r²SCAN gives CaWB4 (Pbam) a worst-axis resistivity scaling figure of merit ρ_0 × λ of 159 ×10⁻¹⁶ Ω m².

r²SCAN gives Cr2FeNi9 (P4/mmm) a reflectivity for light of wavelength 450 nm of 65 %, a reflectivity for light of wavelength 550 nm of 64 %, a reflectivity for light of wavelength 633 nm of 64 % and a reflectivity for light of wavelength 650 nm of 64 %.

r²SCAN gives ScZrSn (P4/nmm) an average atomic basin volume of scandium from Bader analysis of 13.5 Å^3, an average atomic basin volume of zirconium from Bader analysis of 20.3 Å^3 and an average atomic basin volume of tin from Bader analysis of 37.6 Å^3.

r²SCAN gives CaMnSi (P4/nmm) an effective mass of electrons of 0.61 m₀.

r²SCAN gives ZrNiAl2 (Cmcm) a shear modulus of elasticity of 82.1 GPa, a Young's modulus of 206 GPa, a Poisson's ratio of 0.25, a mass density of 5.41 g/cm³, an inverse volume compressibility of 138 GPa and an elastic anisotropy index Aᵁ of 0.72.

r²SCAN gives K2Li2ZrS4 (C2/m) an electron occupation of the 3p subshell per potassium atom of 6.0, a mean energy of the filled potassium 3p states measured from the valence band edge of -13.20 eV, an electron occupation of the 4d subshell per zirconium atom of 2.5, an electron occupation of the 3p subshell per sulfur atom of 5.1 and a mean energy of the filled sulfur 3p states measured from the valence band edge of -1.67 eV.

r2SCAN+rVV10 gives C11H9ClN2O2 (P-1) an electron occupation of the 2p subshell per carbon atom of 2.7, a mean energy of the filled carbon 2p states measured from the valence band edge of -5.10 eV, an electron occupation of the 1s subshell per hydrogen atom of 0.6, a mean energy of the filled hydrogen 1s states measured from the valence band edge of -6.03 eV, an electron occupation of the 2p subshell per oxygen atom of 4.6 and a mean energy of the filled oxygen 2p states measured from the valence band edge of -4.51 eV.

r2SCAN+U predicts that BaPuTiO6 (P-31c) has a NN Ti–O separation of 1.97 Å, a NN Pu–O separation of 2.06 Å and a NN Ba–O separation of 2.71 Å.

HSE06 predicts that Tl2Pt2O7 (Fd-3m) has a calculated bandgap of 1.9 eV.

r2SCAN+rVV10 predicts that Rb2MoS3 (P-1) has an n-type DOS effective mass of 6.1 m₀, a N_C (300 K) of 3.8e+20 cm^-3, an energy difference from the first conduction band to the next with the same spin of 0.05 eV, an effective hole mass of 4.7 m₀, a hole density-of-states effective mass of 5.6 m₀ and an effective density of states in the valence band at room temperature of 3.3e+20 cm^-3.

r2SCAN+rVV10 predicts that Rb2OsBr6 (I4/mmm) has an Os-projected spin moment magnitude from a calculation with spin-orbit coupling of 1.10 μB.

r2SCAN shifted to the HSE06 gap gives Cs2PbPuO6 (C2/m) a calculated absorption onset energy minus bandgap of 0.04 eV, a photon energy hν at the 10 per micron onset of direct absorption of 2.61 eV, a coefficient of direct absorption for 589 nm light of 8.4 per μm and a η_max of an ideal 0.5 μm thick solar cell (direct transitions only) of 27.6 %.

r2SCAN+U predicts that Sr2LaFe2O7 (I4/mmm) has a shear modulus of elasticity of 81.5 GPa, a Young's modulus of 207 GPa, a Poisson's ratio of 0.27, a mass density of 5.85 g/cm³, an inverse volume compressibility of 151 GPa and an elastic anisotropy index Aᵁ of 0.03.

r²SCAN gives Sc8AgGa2 (C2/m) a Bader partial charge averaged over Sc sites of 1.07 e, a Bader partial charge averaged over Ag sites of -2.72 e and a Bader partial charge averaged over Ga sites of -2.77 e.

r²SCAN predicts that Y3Ga5 (Pnma) has a d_NN(Ga–Ga) of 2.59 Å and a NN Y–Ga separation of 2.85 Å.

r²SCAN gives MgAg2Au2 (C2/m) (remark: metallic, and in good metals electrons carry most of the heat) a Pugh ratio (K/G) of 3.43, a longitudinal wave speed c_L of 3.55 km s⁻¹, a S-wave velocity V_S of 1.63 km s⁻¹, a Debye sound velocity v_D of 1.83 km s⁻¹, a Debye temp. of 211 K and a minimal lattice thermal conductivity (k_min) of 0.56 W/mK.